Simulation summary

According to VASP (RPBE), the −0.7% strained Pt$_3$Sn/Pt(111) surface at 100 °C has a d-band centre of -2.12 eV, a lowest exchange energy with the second layer of 0.34 eV, a M-CO stretch of atop CO of 484 cm⁻¹, a desorption temperature of 345 K and a CO coverage of 0.27 ML.

At the RPBE level, the (111) surface of rhodium at 285 °C shows a d-band centre of -1.80 eV, a lowest exchange energy with the second layer of 0.00 eV and a CO adsorption energy of -1.60 eV.

At the VASP (RPBE) level, the Rh$_3$Cu overlayer on the Rh(111) substrate at 170 °C shows a d-band centre of -1.62 eV, a lowest exchange energy with the second layer of -0.03 eV, a C-O stretch of atop CO of 2029 cm⁻¹, a desorption temperature of 500 K and a CO coverage of 0.50 ML.

At the DFT code (PBE) level, Pt$_3$In on Pd(111) with an interlayer of Re (T = 50 °C, strain = +2%) shows a d-band centre of -2.82 eV, a lowest exchange energy with the second layer of 0.44 eV, a CO adsorption energy of -1.18 eV, a M-CO stretch of atop CO of 443 cm⁻¹ and a C-O stretch of atop CO of 2042 cm⁻¹.

At the RPBE level, the Rh/Ir/Ru(0001) surface strained by +2% shows a d-band centre of -1.72 eV, a lowest exchange energy with the second layer of 0.21 eV and a dissolution potential of 0.783 V.

At the VASP (RPBE) level, Rh3Ag/Rh(111) shows a d-band centre of -1.60 eV, a lowest exchange energy with the second layer of 0.83 eV, a height of OH above the scaling line of 0.08 eV and an overpotential of oxygen reduction of 1.18 V.

At the DFT code (PBE) level, Pd3Au/Ir/Ru(0001) shows a d-band centre of -2.25 eV, a lowest exchange energy with the second layer of 1.38 eV, a height of OH above the scaling line of 0.08 eV and an overpotential of oxygen reduction of 0.681 V.

According to RPBE, Pd3Au/Pd(111) at −0.2% strain, 60 °C has a d-band centre of -1.71 eV, a lowest exchange energy with the second layer of 0.34 eV and a CO adsorption energy of -1.59 eV.

At the VASP (RPBE) level, the Rh-on-Ir(111) slab (strain +2%, temperature 200 °C) shows a d-band centre of -1.72 eV, a lowest exchange energy with the second layer of 0.01 eV, a CO adsorption energy of -1.60 eV, a M-CO stretch of atop CO of 482 cm⁻¹ and a C-O stretch of atop CO of 2030 cm⁻¹.

At the VASP (RPBE) level, the +2% strained Ir$_3$Zn/Ir(111) surface at 210 °C shows a d-band centre of -1.75 eV, a lowest exchange energy with the second layer of -0.43 eV, a CO adsorption energy of -1.86 eV, a M-CO stretch of atop CO of 506 cm⁻¹ and a C-O stretch of atop CO of 2037 cm⁻¹.

At the DFT code (PBE) level, Pd(111), 200 °C shows a d-band centre of -1.81 eV, a lowest exchange energy with the second layer of 0.00 eV, a M-CO stretch of atop CO of 460 cm⁻¹ and a desorption temperature of 611 K.

According to our DFT code (PBE), Au$_3$Cu on Pt/Au(111) at a temperature of 200 °C has a d-band centre of -2.92 eV, a lowest exchange energy with the second layer of -0.05 eV, a C-O stretch of atop CO of 2068 cm⁻¹ and a desorption temperature of 286 K.

According to our DFT code (PBE), the Cu-on-Ir(111) slab (strain +2%, temperature 0 °C) has a d-band centre of -2.25 eV, a lowest exchange energy with the second layer of 0.82 eV, a M-CO stretch of atop CO of 420 cm⁻¹ and a CO coverage of 0.51 ML.

At the VASP (RPBE) level, Rh/Ni/Ru(0001) at −2% strain, 190 °C shows a d-band centre of -1.55 eV, a lowest exchange energy with the second layer of -0.17 eV, a CO adsorption energy of -1.63 eV and a C-O stretch of atop CO of 2040 cm⁻¹.

According to our DFT code (PBE), Au3Pd/Os(0001) at +1% strain, 150 °C has a d-band centre of -3.81 eV, a lowest exchange energy with the second layer of 1.59 eV, a CO adsorption energy of -0.890 eV, a M-CO stretch of atop CO of 391 cm⁻¹ and a CO coverage of 0.014 ML.

According to our DFT code (PBE), the +0.5% strained Ag$_3$Pt/Re(0001) surface at 400 °C has a d-band centre of -4.12 eV, a lowest exchange energy with the second layer of 0.84 eV, a CO adsorption energy of -1.66 eV, a M-CO stretch of atop CO of 462 cm⁻¹ and a C-O stretch of atop CO of 2024 cm⁻¹.